Relaxed structures from a DFT study of CH3CH adsorbed on Al-terminated Al3Ti(110) precovered with 10.7 C per nm²

They can include metastable forms and reference structures, such as a clean host or a free molecule. Learned potentials proposed many of the starting structures, and made any amorphous part.

A slab (Al66C17H4Ti18), relaxed in rev-vdW-DF2 with the first 48 atoms held:
105
Lattice="10.842 0 0 -2.7105 12.9145 0 0 0 25" pbc="T T F"
Al 1.355 2.152 6
Al 4.066 2.152 6
Al 6.776 2.152 6
Al 9.487 2.152 6
Al -1.355 6.457 6
Al 1.355 6.457 6
Al 4.066 6.457 6
Al 6.776 6.457 6
Al -1.355 10.762 6
Al 1.355 10.762 6
Al 4.066 10.762 6
Al 6.776 10.762 6
Al 0 0 7.355
Ti 2.711 0 7.355
Al 5.421 0 7.355
Ti 8.132 0 7.355
Ti 0 4.305 7.355
Al 2.71 4.305 7.355
Ti 5.421 4.305 7.355
Al 8.132 4.305 7.355
Al 0 8.61 7.355
Ti 2.711 8.61 7.355
Al 5.421 8.61 7.355
Ti 8.131 8.61 7.355
Al 1.355 2.152 8.71
Al 4.066 2.152 8.71
Al 6.776 2.152 8.71
Al 9.487 2.152 8.71
Al -1.355 6.457 8.71
Al 1.355 6.457 8.71
Al 4.066 6.457 8.71
Al 6.776 6.457 8.71
Al -1.355 10.762 8.71
Al 1.355 10.762 8.71
Al 4.066 10.762 8.71
Al 6.776 10.762 8.71
Ti 0 0 10.066
Al 2.711 0 10.066
Ti 5.421 0 10.066
Al 8.132 0 10.066
Al 0 4.305 10.066
Ti 2.71 4.305 10.066
Al 5.421 4.305 10.066
Ti 8.132 4.305 10.066
Ti 0 8.61 10.066
Al 2.711 8.61 10.066
Ti 5.421 8.61 10.066
Al 8.131 8.61 10.066
Al -1.413 10.73 11.241
Al 6.67 2.065 11.297
Al 6.735 10.844 11.34
Al 1.344 2.088 11.448
Al 4.002 2.212 11.388
Al 1.353 10.751 11.351
Al 4.066 10.808 11.375
Al 1.384 6.383 11.472
Al 9.449 6.519 11.451
Al 6.691 6.559 11.479
Al 9.408 2.093 11.59
C 9.431 4.276 11.596
Al 4.048 6.635 11.59
Al 5.02 0.176 12.673
Ti 5.722 4.213 12.728
Ti 8.219 8.904 12.709
Al -0.043 8.512 12.812
Ti -0.224 12.429 12.81
Ti 5.179 12.85 12.79
Ti 0.127 4.036 12.985
Al 2.814 4.215 12.991
Al 5.421 8.776 13.106
Ti 2.706 9.231 13.139
C 3.333 1.305 13.242
C -1.24 10.339 13.229
Al 7.875 12.812 13.261
Al 8.346 4.67 13.416
C 1.373 5.59 13.395
C 9.315 7.221 13.387
C 1.545 11.344 13.4
C 6.714 5.833 13.47
C 4.458 10.633 13.489
C 9.231 1.44 13.585
C 3.998 7.469 13.568
Al 7.403 2.216 13.943
Al 1.635 1.766 14.179
C 4.375 4.117 14.239
C 6.159 0.735 14.299
Al 4.673 2.187 14.369
Al 2.3 6.966 14.396
C 1.2 8.558 14.403
C 7.041 9.049 14.41
Al 6.231 10.871 14.368
Al 4.961 5.992 14.451
Al -0.271 6.189 14.505
Al 7.657 7.18 14.559
Al 3.175 11.699 14.564
C 9.843 4.381 14.672
Al 0.364 10.308 14.652
Al 8.623 10.373 15.031
Al 9.993 2.501 15.107
C 0.785 1.875 16.014
H 0.78 0.841 16.402
H 1.396 3.893 16.622
C 1.412 2.861 17.009
H 2.466 2.622 17.234
H 0.874 2.866 17.972

A slab (Al66C17H4Ti18), relaxed in rev-vdW-DF2 with the first 48 atoms held:
105
Lattice="10.842 0 0 -2.7105 12.9145 0 0 0 25" pbc="T T F"
Al 1.355 2.152 6
Al 4.066 2.152 6
Al 6.776 2.152 6
Al 9.487 2.152 6
Al -1.355 6.457 6
Al 1.355 6.457 6
Al 4.066 6.457 6
Al 6.776 6.457 6
Al -1.355 10.762 6
Al 1.355 10.762 6
Al 4.066 10.762 6
Al 6.776 10.762 6
Al 0 0 7.355
Ti 2.711 0 7.355
Al 5.421 0 7.355
Ti 8.132 0 7.355
Ti 0 4.305 7.355
Al 2.71 4.305 7.355
Ti 5.421 4.305 7.355
Al 8.132 4.305 7.355
Al 0 8.61 7.355
Ti 2.711 8.61 7.355
Al 5.421 8.61 7.355
Ti 8.131 8.61 7.355
Al 1.355 2.152 8.71
Al 4.066 2.152 8.71
Al 6.776 2.152 8.71
Al 9.487 2.152 8.71
Al -1.355 6.457 8.71
Al 1.355 6.457 8.71
Al 4.066 6.457 8.71
Al 6.776 6.457 8.71
Al -1.355 10.762 8.71
Al 1.355 10.762 8.71
Al 4.066 10.762 8.71
Al 6.776 10.762 8.71
Ti 0 0 10.066
Al 2.711 0 10.066
Ti 5.421 0 10.066
Al 8.132 0 10.066
Al 0 4.305 10.066
Ti 2.71 4.305 10.066
Al 5.421 4.305 10.066
Ti 8.132 4.305 10.066
Ti 0 8.61 10.066
Al 2.711 8.61 10.066
Ti 5.421 8.61 10.066
Al 8.131 8.61 10.066
Al 6.665 2.084 11.286
Al 4.067 2.274 11.295
Al -1.44 10.761 11.322
Al 6.708 10.788 11.349
Al 6.694 6.536 11.441
Al 4.032 10.729 11.359
Al 1.272 10.765 11.408
Al 1.453 2.038 11.486
Al 9.396 2.132 11.492
Al 1.331 6.432 11.486
Al 9.427 6.526 11.538
C 9.463 4.291 11.587
Al 4.021 6.662 11.585
Al 4.799 0.111 12.595
Ti 5.681 4.209 12.713
Ti 8.169 8.86 12.76
Ti 4.933 12.788 12.774
C 3.189 1.322 12.865
Ti 0.21 4.031 12.931
Al 2.854 4.455 12.905
Al 7.667 12.901 12.881
Al -0.097 8.513 12.968
Al 5.359 8.682 12.966
Ti 2.687 9.235 13.186
Ti -0.469 12.376 13.246
C 6.75 5.705 13.332
C -1.376 10.348 13.333
C 8.927 1.331 13.366
Al 8.347 4.495 13.377
C 1.301 5.642 13.434
C 4.396 10.622 13.54
C 1.396 11.329 13.466
C 9.278 7.201 13.566
C 3.941 7.414 13.588
Al 7.242 2.181 13.98
Al 6.37 10.716 14.102
C 5.966 0.715 14.244
Al 1.855 2.02 14.162
C 4.334 4.12 14.196
Al 4.511 2.159 14.264
C 0.712 0.428 14.529
Al 2.233 6.998 14.454
C 1.211 8.637 14.501
C 9.865 4.071 14.632
Al -0.366 5.97 14.58
Al 5.041 5.99 14.614
Al 7.504 7.033 14.58
Al 3.053 11.692 14.554
Al 10.143 2.087 14.681
Al 0.27 10.304 14.824
Al -2.172 11.376 15.159
C 6.232 6.745 16.068
H 5.279 8.702 16.309
H 6.595 5.905 16.691
C 5.689 7.886 16.932
H 4.871 7.554 17.595
H 6.46 8.339 17.578

A slab (Al66C17H4Ti18), relaxed in rev-vdW-DF2 with the first 48 atoms held:
105
Lattice="10.842 0 0 -2.7105 12.9145 0 0 0 25" pbc="T T F"
Al 1.355 2.152 6
Al 4.066 2.152 6
Al 6.776 2.152 6
Al 9.487 2.152 6
Al -1.355 6.457 6
Al 1.355 6.457 6
Al 4.066 6.457 6
Al 6.776 6.457 6
Al -1.355 10.762 6
Al 1.355 10.762 6
Al 4.066 10.762 6
Al 6.776 10.762 6
Al 0 0 7.355
Ti 2.711 0 7.355
Al 5.421 0 7.355
Ti 8.132 0 7.355
Ti 0 4.305 7.355
Al 2.71 4.305 7.355
Ti 5.421 4.305 7.355
Al 8.132 4.305 7.355
Al 0 8.61 7.355
Ti 2.711 8.61 7.355
Al 5.421 8.61 7.355
Ti 8.131 8.61 7.355
Al 1.355 2.152 8.71
Al 4.066 2.152 8.71
Al 6.776 2.152 8.71
Al 9.487 2.152 8.71
Al -1.355 6.457 8.71
Al 1.355 6.457 8.71
Al 4.066 6.457 8.71
Al 6.776 6.457 8.71
Al -1.355 10.762 8.71
Al 1.355 10.762 8.71
Al 4.066 10.762 8.71
Al 6.776 10.762 8.71
Ti 0 0 10.066
Al 2.711 0 10.066
Ti 5.421 0 10.066
Al 8.132 0 10.066
Al 0 4.305 10.066
Ti 2.71 4.305 10.066
Al 5.421 4.305 10.066
Ti 8.132 4.305 10.066
Ti 0 8.61 10.066
Al 2.711 8.61 10.066
Ti 5.421 8.61 10.066
Al 8.131 8.61 10.066
Al 6.662 2.084 11.301
Al 4.069 2.264 11.325
Al 9.415 6.532 11.315
Al -1.464 10.737 11.324
Al 6.668 10.815 11.332
Al 1.257 10.756 11.391
Al 3.99 10.765 11.399
Al 1.435 2.058 11.488
Al 9.381 2.101 11.501
Al 1.291 6.332 11.543
Al 6.656 6.53 11.499
Al 3.981 6.588 11.537
C 9.475 4.214 11.606
Al 4.857 0.056 12.6
Ti 5.747 4.242 12.731
Al -0.216 8.513 12.752
Ti 8.019 8.839 12.797
Ti 5.02 12.826 12.817
C 3.259 1.272 12.937
Al 2.703 4.318 12.866
Al 7.721 12.843 12.896
Al 5.227 8.7 13.042
Ti 0.041 3.879 13.134
C 9.117 7.099 13.191
Ti 2.55 9.215 13.205
Ti -0.428 12.352 13.204
Al 8.414 4.941 13.255
C -1.368 10.258 13.327
C 9.125 1.39 13.434
C 1.119 5.49 13.545
C 3.812 7.406 13.513
C 4.355 10.583 13.521
C 1.428 11.244 13.523
C 6.638 5.765 13.648
Al 7.407 2.287 13.933
C 4.233 4.077 14.101
C 6.105 0.725 14.182
Al 1.87 1.953 14.194
Al 4.623 2.148 14.21
C 6.768 8.807 14.31
Al 4.816 5.945 14.43
Al 2.19 6.87 14.402
Al 6.207 10.681 14.393
C 0.863 0.224 14.498
C 0.923 8.337 14.451
Al 3.099 11.694 14.579
Al -0.414 6.621 14.668
Al 0.237 10.142 14.743
Al 7.68 7.114 14.782
Al 10.312 1.709 14.975
Al -2.175 11.228 15.064
C 9.077 6.594 16.15
H 8.89 5.549 16.463
H -1.354 8.53 17.114
C -1.568 7.483 17.389
H -0.726 7.14 18.015
H 8.381 7.505 18.037

A slab (Al66C17H4Ti18), relaxed in rev-vdW-DF2 with the first 48 atoms held:
105
Lattice="10.842 0 0 -2.7105 12.9145 0 0 0 25" pbc="T T F"
Al 1.355 2.152 6
Al 4.066 2.152 6
Al 6.776 2.152 6
Al 9.487 2.152 6
Al -1.355 6.457 6
Al 1.355 6.457 6
Al 4.066 6.457 6
Al 6.776 6.457 6
Al -1.355 10.762 6
Al 1.355 10.762 6
Al 4.066 10.762 6
Al 6.776 10.762 6
Al 0 0 7.355
Ti 2.711 0 7.355
Al 5.421 0 7.355
Ti 8.132 0 7.355
Ti 0 4.305 7.355
Al 2.71 4.305 7.355
Ti 5.421 4.305 7.355
Al 8.132 4.305 7.355
Al 0 8.61 7.355
Ti 2.711 8.61 7.355
Al 5.421 8.61 7.355
Ti 8.131 8.61 7.355
Al 1.355 2.152 8.71
Al 4.066 2.152 8.71
Al 6.776 2.152 8.71
Al 9.487 2.152 8.71
Al -1.355 6.457 8.71
Al 1.355 6.457 8.71
Al 4.066 6.457 8.71
Al 6.776 6.457 8.71
Al -1.355 10.762 8.71
Al 1.355 10.762 8.71
Al 4.066 10.762 8.71
Al 6.776 10.762 8.71
Ti 0 0 10.066
Al 2.711 0 10.066
Ti 5.421 0 10.066
Al 8.132 0 10.066
Al 0 4.305 10.066
Ti 2.71 4.305 10.066
Al 5.421 4.305 10.066
Ti 8.132 4.305 10.066
Ti 0 8.61 10.066
Al 2.711 8.61 10.066
Ti 5.421 8.61 10.066
Al 8.131 8.61 10.066
Al 4.09 2.225 11.33
Al -1.353 10.631 11.335
Al 1.299 10.728 11.255
Al 4.053 10.65 11.323
Al 6.722 10.727 11.27
Al 6.808 2.14 11.395
Al 9.524 2.241 11.383
Al 1.313 6.448 11.438
Al 6.656 6.492 11.438
Al 1.457 2.214 11.454
C 9.434 4.389 11.549
Al 3.974 6.561 11.52
Al 9.382 6.57 11.557
Ti 5.514 4.192 12.71
Al 1.651 12.862 12.661
Al 7.071 12.865 12.698
C 2.939 1.359 12.899
C 8.385 1.413 12.908
Al -0.072 8.372 12.928
Al 5.305 8.5 12.915
Ti -1.115 12.702 12.878
Ti 4.337 12.694 12.885
Ti 0.118 4.188 12.95
Al 2.725 4.519 12.987
Ti 2.731 8.984 12.969
Ti 8.17 8.988 12.953
Al 8.203 4.487 13.273
C 6.63 5.719 13.394
C 1.147 5.787 13.376
C 4.022 10.628 13.493
C -1.448 10.65 13.497
C 9.246 7.239 13.591
C 3.795 7.304 13.581
Al 6.931 2.17 14.1
C 5.642 0.639 14.225
Al 1.556 2.141 14.184
C 4.23 4.099 14.243
C 1.27 8.936 14.212
C 0.219 0.634 14.271
Al 4.219 2.133 14.315
C 6.692 8.875 14.259
Al 0.448 10.683 14.267
Al 5.894 10.662 14.347
Al 9.652 2.117 14.415
C 9.684 4.073 14.516
Al 4.89 5.946 14.526
Al 7.472 7.084 14.538
Al 1.991 7.101 14.688
Al -0.449 5.969 14.816
Al 2.784 11.627 14.898
Al 8.205 11.632 14.919
C 0.877 6.529 16.235
H 1.221 5.557 16.644
H 0.175 8.468 16.948
C 0.518 7.503 17.356
H -0.285 7.116 18.007
H 1.379 7.722 18.011

A slab (Al66C15Ti18), relaxed in rev-vdW-DF2 with the first 48 atoms held:
99
Lattice="10.842 0 0 -2.7105 12.9145 0 0 0 25" pbc="T T F"
Al 1.355 2.152 6
Al 4.066 2.152 6
Al 6.776 2.152 6
Al 9.487 2.152 6
Al -1.355 6.457 6
Al 1.355 6.457 6
Al 4.066 6.457 6
Al 6.776 6.457 6
Al -1.355 10.762 6
Al 1.355 10.762 6
Al 4.066 10.762 6
Al 6.776 10.762 6
Al 0 0 7.355
Ti 2.711 0 7.355
Al 5.421 0 7.355
Ti 8.132 0 7.355
Ti 0 4.305 7.355
Al 2.71 4.305 7.355
Ti 5.421 4.305 7.355
Al 8.132 4.305 7.355
Al 0 8.61 7.355
Ti 2.711 8.61 7.355
Al 5.421 8.61 7.355
Ti 8.131 8.61 7.355
Al 1.355 2.152 8.71
Al 4.066 2.152 8.71
Al 6.776 2.152 8.71
Al 9.487 2.152 8.71
Al -1.355 6.457 8.71
Al 1.355 6.457 8.71
Al 4.066 6.457 8.71
Al 6.776 6.457 8.71
Al -1.355 10.762 8.71
Al 1.355 10.762 8.71
Al 4.066 10.762 8.71
Al 6.776 10.762 8.71
Ti 0 0 10.066
Al 2.711 0 10.066
Ti 5.421 0 10.066
Al 8.132 0 10.066
Al 0 4.305 10.066
Ti 2.71 4.305 10.066
Al 5.421 4.305 10.066
Ti 8.132 4.305 10.066
Ti 0 8.61 10.066
Al 2.711 8.61 10.066
Ti 5.421 8.61 10.066
Al 8.131 8.61 10.066
Al 6.671 2.062 11.3
Al 4.08 2.254 11.31
Al -1.462 10.78 11.308
Al 6.657 10.821 11.313
Al 9.411 6.464 11.38
Al 1.265 10.765 11.388
Al 3.985 10.762 11.384
Al 1.447 2.057 11.501
Al 9.395 2.097 11.519
Al 1.307 6.371 11.506
Al 6.673 6.513 11.495
Al 3.998 6.6 11.538
C 9.453 4.226 11.638
Al 4.854 0.056 12.609
Ti 5.73 4.185 12.708
Al -0.202 8.645 12.736
Al 2.742 4.322 12.843
Ti 8.035 8.931 12.764
Ti 5.026 12.799 12.801
C 3.242 1.278 12.904
Al 7.731 12.8 12.917
Al 5.245 8.723 13.037
Ti 0.069 3.903 13.126
C 9.172 7.291 13.179
Ti 2.574 9.234 13.205
Ti -0.419 12.347 13.246
C -1.367 10.349 13.318
C 9.115 1.34 13.443
Al 8.356 4.642 13.44
C 1.187 5.505 13.497
C 6.687 5.758 13.517
C 3.849 7.413 13.524
C 4.359 10.6 13.511
C 1.429 11.233 13.538
Al 7.385 2.204 13.979
C 4.261 4.081 14.102
C 6.067 0.714 14.213
Al 1.877 1.967 14.203
Al 4.583 2.134 14.229
C 6.782 8.838 14.309
Al 4.883 5.953 14.395
Al -0.358 6.542 14.392
Al 2.225 6.888 14.409
C 0.91 8.323 14.449
Al 6.213 10.698 14.412
C 0.868 0.248 14.525
Al 7.657 7.114 14.571
Al 3.097 11.686 14.594
Al 0.239 10.142 14.807
Al 10.313 1.724 14.953
Al -2.155 11.246 15.104
